Computed values

olivine-type CaYGaO4(100) surface, top layer O, then 2 Ca and, on the other side, top layer GaO, then 2 O | r2SCAN | average surface energy of the two slab faces 1.47 J m⁻² | ESS − EV (filled surface states) 0.56 eV | E_CBM − ESS (lowest unoccupied surface state) 0.34 eV | mean tensile surface stress τ (in-plane average) -0.1 N/m
Ca4Ni3(CN)2C(010) surface (C2/m), top layer Ca4Ni3(CN)2C, then Ca4Ni3(CN)2C | r2SCAN | surface energy σ 1.10 J m⁻²
La2ZnSnO6(0001) surface (R-3), top layer half a layer of Zn, then LaO3, from the bulk band edges | HSE06 | electron affinity 1.02 eV
Pd2ZrGa(100) surface (Fm-3m), top layer half a layer of ZrGa, then 2 Pd | r2SCAN | workfunction 4.06 eV